1. Li6TeO6 (R-3): r2SCAN meta-GGA single-crystal elastic constant C15 -10.4 GPa
2. Pt₃RhSb₄ (P2/m): r2SCAN meta-GGA single-crystal elastic constant C44 33.8 GPa, single-crystal elastic constant C55 33.5 GPa, single-crystal elastic constant C66 34.9 GPa, single-crystal elastic constant C15 -0.2 GPa, single-crystal elastic constant C25 0.3 GPa, single-crystal elastic constant C35 0.5 GPa
3. AuCaCu (C2/m): r2SCAN meta-GGA single-crystal elastic constant C44 26.4 GPa, single-crystal elastic constant C55 28.8 GPa, single-crystal elastic constant C66 28.0 GPa, single-crystal elastic constant C15 8.3 GPa, single-crystal elastic constant C25 18.1 GPa, single-crystal elastic constant C35 2.6 GPa
4. Sc₅Se₄Zn (I4/m): r2SCAN meta-GGA single-crystal elastic constant C16 -17.5 GPa
5. Sr2Ru2Si2B (C2/m): r2SCAN meta-GGA single-crystal elastic constant C46 1.6 GPa
6. MgPd₉Sn₂ (P4/mmm): r2SCAN meta-GGA single-crystal elastic constant C11 192 GPa, single-crystal elastic constant C12 140 GPa, single-crystal elastic constant C13 142 GPa, single-crystal elastic constant C33 188 GPa, single-crystal elastic constant C44 75.0 GPa, single-crystal elastic constant C66 70.2 GPa
7. MnP-type FeP (Pnma): r2SCAN meta-GGA single-crystal elastic constant C11 386 GPa, single-crystal elastic constant C12 64.4 GPa, single-crystal elastic constant C13 85.8 GPa, single-crystal elastic constant C22 274 GPa, single-crystal elastic constant C23 100 GPa, single-crystal elastic constant C33 386 GPa
8. C₂Ga₂TiV₃ (P3m1): r2SCAN meta-GGA single-crystal elastic constant C11 342 GPa, single-crystal elastic constant C12 92.7 GPa, single-crystal elastic constant C13 108 GPa, single-crystal elastic constant C33 326 GPa, single-crystal elastic constant C44 141 GPa, single-crystal elastic constant C14 -2.0 GPa